DFT results

When Ba3Pt4As4 [Immm] is calculated with r²SCAN, the mean atomic volume is 24 Å3/atom. When the (100) surface plane of Rb3SbS3 [P213] is calculated with r²SCAN, the valence band maximum below the vacuum level is 3.9 eV. We ran r²SCAN on Sc2Ni3Ir [R-3m] and found that its elastic shear modulus is 69 GPa and its elastic modulus (E) is 184 GPa. We ran PBEsol on Sc31CrAg32 [Im-3m] and found that its net magnetic moment μ is 0.1 Bohr magnetons per atom. When the (116) surface of Nb2Mo [I4/mmm] is calculated with r²SCAN, the electron work function is 3.8 eV. We ran r²SCAN on the (010) surface plane of Sr2Pd4Zn5 [Fmmm] and found that its E_surf is 1.0 J/m2. When Ag16Zn8ZrSi7O32 [P1] is calculated with r2SCANh, the net magnetic moment μ is 0.0 Bohr magnetons per atom. We ran r²SCAN on the (11-2) surface plane of Sr2RuNbO6 [P21/c] and found that its E_surf is 1.4 J/m2.